Crystal  Case  Functional  Remark  Result
gas-phase reaction W(OiPr)6 → WH(OiPr)5 + Me2CO  -  ωB97M-V//PBE0-D3(BJ)  not checked against measurements  molar enthalpy of reaction, Δ_rH_m, at 298 K 160.7 kJ/mol; reaction Gibbs free energy at 298 K and 1 bar 95 kJ/mol; reaction Gibbs free energy at 500 K and 1 bar 51 kJ/mol; reaction Gibbs free energy at 700 K and 1 bar 7 kJ/mol
the gas-phase reaction IrF5 + H2 → IrHF4 + HF  -  PBE0-D3(BJ)  not checked against measurements; spin-orbit coupling is treated only roughly; a ground state's spin is unsure  molar enthalpy of reaction, Δ_rH_m, at 298 K -167.8 kJ/mol; reaction entropy change at 298 K, 1 bar 16 J/(mol K)
gas-phase ligand exchange Hf(N(CH3)2)4 + BH3 → HfH(N(CH3)2)3 + BH2N(CH3)2  -  ωB97M-V//ωB97X-D3(BJ)  not checked against measurements  H(products) − H(reactants) at 298 K -75.9 kJ/mol; Gibbs free energy of the products relative to the reactants at 100 °C and 1 bar -78.1 kJ/mol; Gibbs free energy of the products relative to the reactants at 200 °C and 1 bar -79.9 kJ/mol; Gibbs free energy of the products relative to the reactants at 300 °C and 1 bar -81.9 kJ/mol; Gibbs free energy of the products relative to the reactants at 400 °C and 1 bar -84.0 kJ/mol
gas-phase reaction WOF4 + HCOOH → WO(HCOO)F3 + HF  -  PW6B95-D3(BJ)//ωB97X-D3(BJ)  the same calculation in ωB97M-V missed its lab check on transition metals' reaction enthalpies  H(products) − H(reactants) at 298 K 16.6 kJ/mol
gas-phase reaction HfI4 + Si(OH)2(OSiH3)2 → Hf(OSi(OH)(OSiH3)2)I3 + HI  second reactant: a molecular model of a geminal silanol; surface modeled: silica  PW6B95-D3(BJ)//ωB97X-D3(BJ)  not checked against measurements; the new group bends back onto the metal, which a surface may not allow  H(products) − H(reactants) at 298 K -29.9 kJ/mol
gas-phase addition pathway from CrO2Cl2 + CH3OH to CrO(CH3O)(OH)Cl2  -  PBE0-D3(BJ)//ωB97X-D3(BJ)  not checked against measurements  H(products) − H(reactants) at 298 K 43.1 kJ/mol
gas-phase reaction SiCl3(CH2CH2CH3) + SiH3NHSiH3 → SiCl2(N(SiH3)2)(CH2CH2CH3) + HCl  second reactant: a molecular model of an imide bridge; surface modeled: silicon nitride  PBE0-D3(BJ)//ωB97X-D3(BJ)  not checked against measurements  H(products) − H(reactants) at 298 K 14.8 kJ/mol
gas-phase reaction H2O + Si(NH2)(OSiH3)3 → NH3 + Si(OH)(OSiH3)3  second reactant: a molecular model of an amino group on oxide; surface modeled: silicon oxynitride  r²SCAN-D4//ωB97X-D3(BJ)  not checked against measurements  H(products) − H(reactants) at 298 K -45.5 kJ/mol
gas-phase reaction Si(CH3)3(OC(CH3)(CHC(CH3)(O))) → Si(CH3)3(OC(CH3)(CHCO)) + CH3  -  RPBE//PBE0-D3(BJ)  -  298 K enthalpy of reaction 307.1 kJ/mol
the gas-phase ligand exchange RuCp2 + Al(CH3)3 → Ru(CH3)Cp + Al(CH3)2Cp  -  ωB97M-V//ωB97X-D3(BJ)  not checked against measurements  H(products) − H(reactants) at 298 K 299.5 kJ/mol; Gibbs free energy of the products relative to the reactants at 100 °C and 1 bar 279.6 kJ/mol; Gibbs free energy of the products relative to the reactants at 200 °C and 1 bar 274.3 kJ/mol; Gibbs free energy of the products relative to the reactants at 300 °C and 1 bar 268.9 kJ/mol; Gibbs free energy of the products relative to the reactants at 400 °C and 1 bar 263.5 kJ/mol
the gas-phase reaction Zn(C2H5)I → ZnHI + C2H4  -  r²SCAN-D4//PBE0-D3(BJ)  not checked against measurements  298 K enthalpy of reaction 113.4 kJ/mol
gas-phase reaction TeHPh → Te + C6H6  -  CCSD(T)//PBE0-D3(BJ)  not checked against measurements; spin-orbit coupling is treated only roughly  molar enthalpy of reaction, Δ_rH_m, at 298 K 70.0 kJ/mol
the gas-phase reaction SiH2Me2 + NH3 → SiH2Me(NH2) + CH4  -  ωB97M(2)//PBE0-D3(BJ)  -  molar enthalpy of reaction, Δ_rH_m, at 298 K -52.1 kJ/mol
gas-phase reaction W(NEt2)5 → WH(NEt2)4 + EtN=CHMe  -  PBE0-D3(BJ)  not checked against measurements  molar enthalpy of reaction, Δ_rH_m, at 298 K 86.0 kJ/mol; reaction entropy change at 298 K, 1 bar 232 J/(mol K)
gas-phase reaction InMe3 + HF → InMe2F + CH4  -  ωB97M(2)//PBE0-D3(BJ)  not checked against measurements  molar enthalpy of reaction, Δ_rH_m, at 298 K -117.2 kJ/mol
gas-phase reaction VCp2 + H2O → VCp(OH) + CpH  -  ωB97M(2)//PBE0-D3(BJ)  not checked against measurements  molar enthalpy of reaction, Δ_rH_m, at 298 K 126.3 kJ/mol